Computed values

Compound	Space group	Method	E_form [eV per atom]	lab value
HfNiSn (hafnium nickel tin)	No. 190	PBE	-0.44	-
CaSiF6 (calcium fluorosilicate)	No. 225	r2SCAN	-3.77	CaSiF6 (tetragonal): formation enthalpy -2824 kJ/mol (298.15 K)
CuI4Li3	No. 215	r2SCAN	-1.08	-
HgTa2Se4	Imm2	r2SCAN+rVV10	-0.74	-
ZnMn2O3	P-4m2	HSE06	-1.79	-
AgHgO2Tl	No. 15	r2SCAN+rVV10	-0.46	-
Rb2MgBr4	I4/mmm	r2SCAN+rVV10	-1.88	-
I5KLa2	No. 140	HSE06+D3	-1.61	-
LaPd3Al2	P6/mmm	r2SCAN	-0.90	-
Al2Be3C8Si5	No. 160	LDA	-0.22	-
La2OSe2	P21/c	HSE06	-2.78	-
KAgI2 (potassium diiodoargentate)	No. 122	r2SCAN+rVV10	-0.93	-
IrMn3Pd2	No. 10	PBE	-0.26	-
O3TaTl	No. 148	PBE	-2.27	-
Re3Sn2Ta10W5	No. 166	r2SCAN	-0.17	-
RbB2O3F	P321	r2SCAN	-2.69	-